Computed values

Compound  Space group  System  Method  Remark  Result
La2YRhPd2Sn3  -  (010)-oriented slab, ~13 Å slab cut parallel to the {10-10} planes of the hexagonal parent structure  r2SCAN meta-GGA  -  density of states within about 0.2 eV of the Fermi energy 0.494 states/eV per atom
Hf2TaS3Se3  -  Ta-site vanadium in a sheet, with 25% vanadium  v2-sregTM  doubtful  work function φ 5.1 eV
Sr3InAlSi2  Imm2  (010) surface, 7.2 Å film  r2SCAN+SOC  -  work function φ 3.3 eV
BaAuZnIn  R3m  neutral N interstitial (N(i)), relative to the pure elements, supercell of 32 atoms  DFT (PBEsol)  -  defect formation enthalpy ΔHf -0.5 eV
copper(II) tantalate(001)  P-1  film thickness 17.8 Å  rMS-RPBEl  not the ground state; doubtful: it includes the strain energy of another functional's geometry  surface energy 0.9 J/m²
Ba3Sc2O7  I4/mmm  neutral Ba vacancy (VBa) (9-fold site), 60 atoms/cell  AM05  doubtful: a missing or small moment may come from starting with too little spin, or none  density of states within about 0.4 eV of the Fermi energy 1.014 states/eV per atom
η-trimanganese dinitride(101)  -  film thickness 5.4 Å  HSE06 hybrid DFT  not the ground state; doubtful: the result may owe much to the strain of another method's geometry  net magnetization 2.2 μB per atom
ZrSnSe4  Cmc21  isolated sheet, 2L  HSE06+D3(BJ)  -  calculated Eg (direct) 1.319 eV
Pt3Cu2Al10  I4/mmm  neutral Al vacancy (VAl) (next to 4 Cu), 30 atoms/cell  r2SCAN meta-GGA  -  density of states within about 0.4 eV of the Fermi energy 0.373 states/eV per atom
Ti5V3C2N2(010)  Cm  film thickness 10.2 Å  r2SCAN meta-GGA  -  net magnetization 0.3 μB per atom
Ir2Pt  I4/mmm  -  r2SCAN meta-GGA  -  calculated band-gap energy 0.0 eV
Co6HfTi2Si6  Fmmm  -  r2SCAN meta-GGA  -  volumetric mass density 6.920 g/cm3; mean nearest-neighbor separation 2.324 angstrom; a-axis lattice constant 5.166 angstrom; lattice parameter b 9.552 angstrom; c lattice constant 15.49 angstrom; Ti–neighbour distance averaged over the 16 closest atoms 2.913 angstrom
Ti5Pd3  P4/mmm  -  HSE06 hybrid DFT  -  density of states within about 0.2 eV of the Fermi energy 0.544 states/eV per atom
Pd2B  Pnnm  Pd-site Zn (ZnPd), 1-in-16 replacement  HSE06 hybrid DFT  -  ΔE_sub 1.2 eV
Mg5Cu  P-62m  (10-10) surface, 13.8 Å film  DFT (PBEsol)  doubtful  density of states within about 0.2 eV of the Fermi energy 0.437 states/eV per atom
Nb4NiAs  P4/mcc  neutral As vacancy (VAs), 24 atoms/cell  AM05  -  density of states within about 0.4 eV of the Fermi energy 1.040 states/eV per atom
CuAsSe  Pnma  neutral Cu interstitial (Cu(i)), relative to the pure elements, supercell of 24 atoms  r2SCAN+SOC  -  defect formation enthalpy ΔHf 1.3 eV
germanium(IV) oxide(001)  Pnma  film thickness 12.2 Å  CHGNet 0.3.0 (machine-learned potential)  -  surface energy 0.8 J/m²
Fe3Pt2Ni3  Pmmm  neutral Ni vacancy (VNi) (next to 4 Fe, 4 Ni and 4 Pt), 32 atoms/cell  DFT (PBEsol)  doubtful  total spin moment per cell 44.01 μB
calcium titanate-type magnesium aluminium oxide  -  O-site Se (SeO) (next to 2 Al and 2 Mg), 1-in-40 replacement  BEEF-vdW  -  ΔE_sub 7.9 eV
Sc7P3  P63mc  neutral P vacancy, 40-atom cell, Sc-rich  OFR2  doubtful: it includes the strain energy of another functional's geometry  defect formation enthalpy ΔHf 0.7 eV
ZrCoNiSn  F-43m  Co-site Ir (IrCo), 1-in-8 replacement  PBEsol+DMFT  -  maximum long-time d-shell magnetic moment in the paramagnetic phase 0.475 μB; largest instantaneous d-shell magnetic moment 1.445 μB
Ti4AlSb  C2/m  -  DFT (PBEsol)  -  E_form -0.4 eV/atom
Zr5Ge3  Fmmm  Ge-site Si (SiGe) (9-fold site), 1-in-12 replacement  r2SCAN meta-GGA  -  density of states within about 0.4 eV of the Fermi energy 0.860 states/eV per atom